- Si [Fd-3m], C on Si's site at the perfect screw dislocation, Burgers vector 1/2⟨110⟩, line along ⟨110⟩, core structure: glide set, reconstructed with a double period, one defect per 15.4 Å of line: DFT-r2SCAN shortest interatomic distance to C at the core in charge state 0 1.96 Å, Loewdin partial charge of the carbon atom at the dislocation core, for overall defect charge 0 -0.79 e, distance from the dislocation core center to the most stable site, q = 0 4.1 Å, percentage excess in Voronoi volume, in the pristine core, at its preferred site in charge state 0 -3.7 %